Ta3WTi2C6 in P-3m1 (-1% uniaxial strain along [11-20]) was studied in optB88-vdW, where its DOS near EF (about ±0.4 eV) equals 0.331 states/eV per atom.
IrMnPt6 in I4/mmm, No. 139 (under biaxial strain of +2.4% in the (001) plane, other dimensions fixed) was studied in r²SCAN, where its DOS near EF (about ±0.4 eV) equals 1.039 states/eV per atom, its largest single-site spin moment (m_max) equals 4.340 μ_B and its mean in-plane stress σ∥ (positive = tensile) equals 11.86 GPa.
ordered Mg0.25Cd0.75HfBi in Amm2, No. 38 was studied in r²SCAN, where its DOS near EF (about ±0.4 eV) equals 0.412 states/eV per atom.
Within GGA-PBEsol, Cu2GeS3TeZn in Aem2, No. 39 is found to have a DOS near EF (about ±0.4 eV) of 0.111 states/eV per atom and an energy relative to the Cm ordering of 3.343 meV atom⁻¹.